Computed values

compound & symmetry & system & theory & remark & result \\
\hline
Ru$_3$RhAl$_4$ & P4/mmm & (110) surface, film thickness 10.5 Å & DFT-r2SCAN & - & average nearest-neighbor distance 2.555 Å; extent of the slab's atomic coordinates along the surface normal 8.413 Å; shortest interatomic distance 2.522 Å \\
Nb$_6$Si$_3$S$_3$Te$_2$Se & P31m & - & HSE06+D3(BJ) & - & computed band gap 0.00 eV \\
Rh$_8$Pd & I4/mmm & (110) surface, film thickness 11.4 Å & DFT-HSE06 & - & computed band gap 0.00 eV \\
CaZnSO & Pmm2 & - & WC & - & electron effective mass 0.35 m_e \\
ordered Mg$_{0.5}$Zn$_{0.5}$La & P4/mmm & (110) surface, film thickness 8.0 Å & HISS & doubtful & DOS within ~0.2 eV of E$_F$ 0.729 states/eV per atom \\
MgY2Zn4 & C2/m & - & GAM & - & formation energy -0.18 eV per atom \\
K2N2F & C2/m & - & DFT-r2SCAN & - & atomic volume 18.3 Å3/atom \\
Hf$_3$V$_2$Se$_9$Te & P3m1 & point defect Te$_{V}$ (q = 0) (next to 3 Se and 3 Te), 45 atoms per supercell & rVV10 & - & maximum spin magnetic moment on a single atom 1.339 μ_B \\